Formula  Symmetry  Case  Method  Remark  Work function [eV]
Co2PtNiCu4  P3m1  (11-20) surface, 6.4 Å film  HISS  -  4.39
Hf4InGaN2  P-6m2  (11-20) surface, 8.0 Å film  MS-B86bl  -  3.24
tetragonal CoIn<sub>5</sub>(100)  I4/mcm  3.5 Å thick film  HSE06  doubtful  3.90
Mn<sub>4</sub>GaAl  -  (100)-oriented slab, ~8 Å thick ({110} of the parent tetragonal lattice), outermost Al replaced by Si  r2SCAN  doubtful  4.56
hexagonal BaAg<sub>2</sub>(11-20)  P6/mmm  7.2 Å thick film  r2SCAN+SOC  -  2.93
orthorhombic Hf<sub>2</sub>ZrTaSi<sub>2</sub>(110)  Fmm2  8.9 Å thick film  r2SCAN  -  3.62
BaRh2Zn2  I4/mmm  (100) surface, 4.5 Å film  vdW-DF3-opt2  -  3.67
V3W2Mo3  Immm  (100) surface, 6.1 Å film  r2SCAN+SOC  -  4.09